CdPtSn2O6 (Cmmm), -1.5% uniaxial strain along [001] by BLYP => DOS within ~0.2 eV of EF 0.098 states/eV per atom, energy relative to the unstrained structure 1.825 meV/atom, stress along the uniaxial loading direction (positive for tension) -2.847 GPa
HfTiWSi6 (P2) by PET-OMAD-S (machine-learned potential) => bulk modulus K 161 GPa